First-principles data

Formula; Case; Theory; Remark; Change in adsorption energy relative to the clean surface (positive = weaker binding) [eV]
Mo((CH3)3CN)2(N(CH3)2)2 adsorbed on Mo(321) precovered with 7.8 H per nm²; simulation cell of 1.67 nm² in the surface plane; RPBE//rev-vdW-DF2; "the same calculation in rev-vdW-DF2 missed its lab check on clean surfaces; an adsorbed state may be short-lived"; 0.95
CH3O* on Ir(111) with C5H5 preadsorbed at 1.9 nm⁻²; simulation cell of 1.61 nm² in the surface plane; optB88-vdW//rev-vdW-DF2; "the same calculation in rev-vdW-DF2 missed its lab check on clean surfaces; the layer has a lower arrangement that the search missed; the clean surface's cell may differ in width"; -0.08
HI adsorbed on Ru(0001) precovered with 5.9 C2H5 per nm²; 1.02 nm² cell; r2SCAN+rVV10//rev-vdW-DF2; "the same calculation in rev-vdW-DF2 missed its lab check on clean surfaces; an adsorbed state may be short-lived; it binds differently on the clean surface"; 0.60